RPBE on rescaled r²SCAN geometries gives a free-standing [001] NW (diameter 0.85 nm) of Ta2Si (ditantalum silicide) in #140 (wire stoichiometry Ta12Si6, 18 atoms in the 1D unit cell) (remark: functionals differ widely on its moments) a density of states at the Fermi level of 0.809 states/(eV atom). r²SCAN on PBEsol geometries predicts that randomly placed S atoms on Rh sites in Rh in Fm-3m (12.0 per 100 lattice sites) (remark: many defects may have changed form on relaxing; not fully relaxed) has a density of states at the Fermi level of 1.2 states/(eV atom). r²SCAN on PBEsol geometries gives randomly placed Ir atoms on Co sites in CoSi2 in Fm-3m (2.9 per 100 lattice sites, or 9% of the Co sites) a density of states at the Fermi level of 0.30 states/(eV atom). r²SCAN predicts that an isolated 1.24 nm thick (111) slab of TiSi2 (titanium disilicide) in #70 (shortest axis a, longest axis c, slab of 20 atomic planes terminated by Si on both sides, cut 0.28 Å above the next Si plane, top face carrying an ordered F layer at 4.4 atoms nm⁻²) has a DOS(E_F) normalised by the number of atoms in the conductor of 0.471 states/(eV atom). RPBE on rescaled r²SCAN geometries predicts that an isolated 0.2 nm thick (11-20) slab of Cu2Al3 in #164 (1-atomic-layer slab) has a density of states at the Fermi level of 0.601 states/(eV atom). LDA on PBEsol geometries gives aluminum atoms randomly occupying zirconium lattice sites in Zr4Al3 in #191 (concentration 11% on the zirconium sublattice, 6.2 per 100 sites overall) a density of states at the Fermi level of 0.54 states/(eV atom). LDA on PBEsol geometries gives randomly located aluminum vacancy defects (V_Al) in Zr3Al in #221 (concentration 23% on the aluminum sublattice, 5.8 per 100 sites overall) a density of states at the Fermi level of 0.80 states/(eV atom). GGA-PBEsol gives argon atoms randomly occupying aluminum lattice sites in Al (aluminium) in #225 (5.8 defects per 100 lattice sites) (remark: the lattice partly rebuilt itself on relaxing; a cell changed shape, which a film might not allow) a density of states at the Fermi level of 0.41 states/(eV atom). GGA-PBEsol predicts that randomly placed Ge atoms on Ta sites in Ta in Im-3m (6.0 per 100 lattice sites) has a density of states at the Fermi level of 1.1 states/(eV atom). r²SCAN predicts that a free-standing [100] NW (diameter 0.58 nm) of HfSi2 (hafnium disilicide) in #63 (wire stoichiometry Hf2Si4, 6 atoms in the 1D unit cell) (remark: magnetic here, unlike the bulk, perhaps spuriously; another spin state competes) has a density of states at the Fermi level of 0.593 states/(eV atom).